DFT results

| Compound | Symmetry | Method | Hole effective density of states (Nv) at room temperature [cm^-3] | Energy separation to the next valence band of the same spin [eV] | Energy spacing ΔE between the α- and β-spin valence-band tops [eV] |
|---|---|---|---|---|---|
| C₈H₁₂FeKN₈ | C2/c, no. 15 | r2SCAN+rVV10 | 5.4e+20 | 0.00 | 0.59 |
| CrNaK₂F₆ | Fm-3m, no. 225 | r2SCAN+U | 2.5e+21 | 0.00 | 2.28 |
| MnSrCsS₄ | P2₁/m, no. 11 | r2SCAN+rVV10 | 5.9e+19 | 0.00 | 0.21 |
| Ba₄KCl₁₀ | C2/m, no. 12 | r2SCAN+rVV10 | 3.1e+20 | 0.34 | 0.29 |
| TiNbI6 | C2/m | r2SCAN+U+rVV10 | 6.9e+19 | 0.02 | 1.08 |
| NpFr₂S₃ | C2/c, no. 15 | r2SCAN+rVV10 | 2.8e+20 | 0.56 | 1.03 |
| MnKHP₃O₁₀ | P-1, no. 2 | r2SCAN+U | 2.9e+20 | 0.10 | 0.87 |
| V₄CsSe₈O₂₄Cl | I4, no. 79 | r2SCAN+U | 4.9e+20 | 0.00 | 1.30 |
| IrCu₃Cs₂F₁₂ | R-3m, no. 166 | DFT-r2SCAN | 4.2e+20 | 0.00 | 0.08 |
| beta'-Mo₉O₂₆ | - | r2SCAN+U | 4.8e+19 | 0.75 | 0.27 |
| C₁₆H₁₂CuN₄O₄ | C2/c, no. 15 | r2SCAN+rVV10 | 2.9e+20 | 0.42 | 0.44 |
| Sr6Fe5O15 | P1 | r2SCAN+U | 4.1e+20 | 0.04 | 0.04 |
| CoCe₂K₂O₆ | C2/m, no. 12 | r2SCAN+U | 2.2e+20 | 0.27 | 0.13 |
| Cs2NpBr4F2 | C2/m | r2SCAN+rVV10 | 5e+20 | 0.00 | 0.72 |
| FeCr2O4 | I41/amd | r2SCAN+U | 1.5e+21 | 0.00 | 1.33 |
| NpMnNa₂Cl₈ | P2/m, no. 10 | r2SCAN+U+rVV10 | 1.1e+20 | 0.32 | 0.87 |
| CrAsSe₃ | Pnma, no. 62 | r2SCAN+rVV10 | 2e+19 | 0.01 | 0.25 |
| C₇H₇Cl₂CuNO | P-1, no. 2 | r2SCAN+rVV10 | 8.4e+20 | 0.00 | 0.02 |
| RhPbNa₂F₈ | P2/m, no. 10 | DFT-r2SCAN | 9.8e+19 | 0.06 | 0.19 |
| ZnCrO3 | C2/c | r2SCAN+U | 1e+20 | 0.29 | 1.24 |
| NiPb₂LiO₆ | P1, no. 1 | r2SCAN+U | 7.4e+19 | 0.76 | 0.80 |
| calcite-type vanadium borate | R-3c, no. 167 | r2SCAN+U | 1e+21 | 0.00 | 1.86 |
| NpSrNa₂Br₈ | P2/m, no. 10 | r2SCAN+rVV10 | 2.3e+20 | 0.11 | 0.04 |
| RbK₂GdP₂O₈ | P-3m1, no. 164 | DFT-r2SCAN | 2.8e+20 | 0.00 | 0.06 |
| NpHgCsS₃ | Cmcm, no. 63 | r2SCAN+rVV10 | 1.1e+20 | 0.00 | 2.07 |
| PuInNa₂I₆ | R3, no. 146 | r2SCAN+rVV10 | 7.1e+19 | 0.09 | 0.17 |
| BaCuSe₂O₆ | P2₁/c, no. 14 | DFT-r2SCAN | 3.8e+20 | 0.00 | 0.13 |
| Cs2CrSe2S | C2/c | r2SCAN+rVV10 | 2e+20 | 0.10 | 0.27 |
| Gd(SO3)F | P21/m | DFT-r2SCAN | 3.5e+20 | 0.00 | 0.03 |
| NiTc2O8 | P-3m1 | r2SCAN+U+rVV10 | 4.1e+20 | 0.00 | 0.08 |
| TcPdF₆ | R-3, no. 148 | DFT-r2SCAN | 4.3e+20 | 0.09 | 0.60 |
| Al2AmS4 | Cccm | DFT-r2SCAN | 1e+21 | 0.00 | 2.71 |